Computed values

Task: estimate the r2SCAN+rVV10 result for the (011) face of orthorhombic HfAsTe (space group Immm).
Answer: surface energy 0.6 J/m²

Task: estimate the DFT-r2SCAN result for the (01-12) surface of alpha-AlF3 (space group R-3c) (remark: may be polar).
Answer: surface energy 2.7 J/m²

Task: estimate the DFT-r2SCAN result for the (01-18) surface of CaNi4O8 (space group R-3m).
Answer: surface energy 0.9 J/m²

Task: estimate the DFT-r2SCAN result for the (110) surface of In8As7P (space group F-43m).
Answer: surface energy 0.6 J/m²

Task: estimate the r2SCAN+rVV10 result for the (201) face of monoclinic Rb3Hg4Bi2 (space group C2/m) (remark: perhaps lowered by a distortion).
Answer: surface energy 0.4 J/m²

Task: estimate the r2SCAN+rVV10 result for the (21-30) face of wurtzite ZnTe (space group P63mc).
Answer: surface energy 0.4 J/m²
When ZnTe (F-43m) is measured, the surface energy is 0.56 J/m² ((110) face, fracture energy, fracture experiments).

Task: estimate the DFT-r2SCAN result for the (001) face of monoclinic ordered AgTe0.5S1.5 (space group Cc) (remark: may be polar).
Answer: surface energy 0.3 J/m²

Q: What does DFT-r2SCAN give for the (0001) face of hexagonal Mg14AlBi (space group P-6m2)?
A: The surface energy is 0.5 J/m².

Task: estimate the DFT-r2SCAN result for the (100) face of orthorhombic CoTeO3 (space group Pbca).
Answer: surface energy 0.3 J/m²

Task: estimate the r2SCAN+rVV10 result for the (221) surface of Th2Cu2Sn (space group P4/mbm).
Answer: surface energy 1.5 J/m²

Task: estimate the DFT-r2SCAN result for the (111) surface of NbMo5 (space group Cmmm).
Answer: surface energy 3.3 J/m²

Q: What does r2SCAN+U give for the (110) face of tetragonal MgFeGaO4 (space group P4122) (remark: may be polar)?
A: The surface energy is 1.9 J/m².

Task: estimate the DFT-r2SCAN result for the (113) surface of Zr2Rh5Ga (space group P4/mmm).
Answer: surface energy 2.3 J/m²

Q: What does DFT-r2SCAN give for the (210) face of tetragonal Zn4MnTe4Se (space group I-4)?
A: The surface energy is 0.3 J/m².

Task: estimate the r2SCAN+rVV10 result for the (11-23) face of rhombohedral ordered ZnTe0.2Se0.8 (space group R3m).
Answer: surface energy 0.6 J/m²

Q: What does DFT-r2SCAN give for the (210) face of tetragonal AlTiNbO6 (space group P42nm)?
A: The surface energy is 1.3 J/m².